* Sc2TiO5 (Cmcm), (010) surface, 10.2 Å film: r²SCAN E_vac − E_CBM 3.5 eV
* KInSe (Cmcm, No. 63), (110) slab, t_film = 11.8 Å: HSE06 E_vac − E_CBM 3.7 eV
* HBiSe2O6, freestanding sheet: HISS (remark: doubtful) E_vac − E_CBM 1.6 eV
* Y3CuO6 (P-1), (110) surface, 5.8 Å film: HSE06 E_vac − E_CBM 4.1 eV
* Re2SSe3 (P-1, No. 2), freestanding sheet, 3-layer: HISS E_vac − E_CBM 4.0 eV
* Ca2AuO2Br (R-3m, No. 166), (11-20) slab, t_film = 5.7 Å: r²SCAN E_vac − E_CBM 1.8 eV
* CdZn2O3 (I-4m2, No. 119), (100) slab, t_film = 5.0 Å: r2SCAN+D4 E_vac − E_CBM 4.5 eV
* UB2O6, sheet: HSE06 E_vac − E_CBM 4.3 eV
* ZnVO3 (P-1, No. 2), (001) slab, t_film = 5.0 Å: vdW-DF-C09 E_vac − E_CBM 4.2 eV
* MgHfAs2 (R-3m), (10-10) surface, 5.5 Å film: PBEsol E_vac − E_CBM 4.0 eV
* PbSnSSe (R-3m), (10-10) surface, 3.6 Å film: HSE06 E_vac − E_CBM 3.6 eV
* InSnBr3 (R3c, No. 161), (11-20) slab, t_film = 4.0 Å: PBEsol E_vac − E_CBM 2.9 eV